Simulation summary

Q: What does r²SCAN+U and PBEsol+U give for mullite-type Bi2Fe4O9?
A: The vibrational frequency with the highest IR intensity is 337 1/cm, the intensity of the strongest IR band is 2156 km/mol, the ΣI_IR is 14557 km/mol and the highest infrared-active longitudinal optical mode frequency is 831 1/cm.

Q: What does r²SCAN give for aluminum molybdenum oxide (Al2Mo3O12) [Pbcn, orthorhombic]?
A: The vibrational frequency with the highest IR intensity is 890 1/cm, the intensity of the strongest IR band is 2074 km/mol, the ΣI_IR is 15193 km/mol and the highest infrared-active longitudinal optical mode frequency is 1044 1/cm.